First-principles data

We ran DD-PBE0 on HSE06 geometries on a Sb$_{N}$ center in AlN (aluminum nitride) (charge +2, spin 1, about Cs symmetry, nucleus: N with 4 Al at 1.85 to 1.92 Å, 3.15 Å from the atom with the most spin, mean of 2 alike) and found that its isotropic hyperfine parameter A$_{iso}$ of ¹⁴N is 6.24 MHz, its ¹⁴N anisotropic hyperfine constant b (A∥ = a + 2b) is 2.61 MHz, its C$_Q$(¹⁴N) is -0.37 MHz and its atomic spin population (Voronoi partitioning) is 0.097 electrons.